Computed values

Calculations on TaNbN<sub>2</sub> (P-6) (under biaxial strain of +3% in the (0001) plane) with PW91 yield a D(E) averaged from about 0.4 eV below to about 0.4 eV above E<sub>F</sub> of 0.135 states/eV per atom. With TPSS, we obtain for L12 Cu3Ag (Pm-3m) (-1% biaxial strain in the (001) plane) a D(E) averaged from about 0.2 eV below to about 0.2 eV above E<sub>F</sub> of 0.275 states/eV per atom, a strain energy of 2.165 meV/atom and an avg. in-plane stress (+ = tension) of -1.767 GPa.